Calculated properties

Formula, Symmetry, Functional, Heat of formation [eV per atom]
triclinic BeAg₂HfTe₃Se, "P1, No. 1", PET-OMAD-S (machine-learned potential), -0.31